Computed values

tetragonal Hf₂LiNZr (space group #123) by r2SCAN -> density of states within about 0.2 eV of the Fermi energy 0.500 states/eV per atom, direction-averaged Drude plasma frequency 4.467 eV, basal-plane Drude plasma energy ħω_p 4.426 eV, intraband plasma energy for polarisation parallel to the c axis 4.549 eV, direction-averaged resistivity scaling figure of merit (ρ0λ) 13.11 10⁻¹⁶ Ω m², ρλ perpendicular to the c-axis 13.29 10⁻¹⁶ Ω m²
orthorhombic CuNb₅ (space group #65) by PET-OMat-S (machine-learned potential) -> bulk modulus B 164 GPa
Pd2B (space group C2/m) by LDA -> density of states within about 0.2 eV of the Fermi energy 0.363 states/eV per atom
MgZrN2 (space group R-3m), +1% biaxial strain in the (0001) plane by MACE-MPA-0+D3(BJ) (machine-learned potential) -> elastic strain energy 3.318 meV/atom, avg. in-plane stress (+ = tension) 4.618 GPa